Computed values

Task: estimate the ωB97M-V//r²SCAN+rVV10 result for the reaction Ru(CO)3(dmbd·H)* + H2 → RuH(CO)3* + dmbd·H2 on methylated amorphous SiO2 (a model of SiOCH), with 2.8 Si-CH3 and 1.4 OH per nm², carrying the product of O-H* + Ru(dmbd)(CO)3 → O-Ru(CO)3(dmbd·H)* (in-plane cell area 1.45 nm²) (remark: not checked against measurements; one patch of a glass that a learned potential made; the slab may have a lower form).
Answer: reaction energy before product desorption, relative to the separated reactants -0.01 eV, ΔE_rxn (separated reactants → separated products) 0.86 eV and by-product desorption energy 0.87 eV